DFT results

| Compound | Space group | System | Theory | Third-order force as a percentage of the second-order force for classical thermal displacements | Percentage contribution of four-phonon processes to the scattering of heat-carrying phonons | Percentage contribution of tunneling to thermal conductivity |
|---|---|---|---|---|---|---|
| CoO6Sr2W | No. 14 | calculated at 600 K | r2SCAN+U | 21 | 17 | 31 |
| L10 FeNi | - | calculated at 300 K | DFT-r2SCAN | 13 | 10 | 0.00 |
| CaO4W | No. 88 | calculated at 300 K | DFT-r2SCAN | 14 | 5 | 13 |
| HfLa2MgO6 | No. 14 | calculated at 300 K | DFT-r2SCAN | 14 | 6 | 11 |
| orthorhombic inverse perovskite OSiSr3 | - | calculated at 300 K | r2SCAN+rVV10 | 16 | 14 | 12 |
| Cu2MnCr3Se8 | R-3m | at 300 K | DFT-r2SCAN | 19 | 7 | 2 |
| NiSnF6 | R-3 | at 600 K | r2SCAN+U | 27 | 21 | 15 |
| BaO6PdW | No. 149 | calculated at 600 K | DFT-r2SCAN | 23 | 11 | 17 |